{"compound": "amorphous InGaZnO4", "system": "Zn atom (neighbours O at 1.93, 1.94, 2.04 and 2.08 Å; nearest metal Zn at 2.90 Å; 2.61 Å from the defect) at interstitial H (charge +1; as a hydroxyl; nearest metals Zn at 2.3 Å, Ga at 2.5 Å, Zn at 2.6 Å, Ga at 2.7 Å and Zn at 3.4 Å)", "method": "LAK on r2SCAN geometries", "remark": "such values missed their lab check; a learned potential made the glass", "⁶⁷Zn quadrupolar coupling constant C_Q [MHz]": -31.6, "electric-field-gradient (EFG) asymmetry η": 0.22}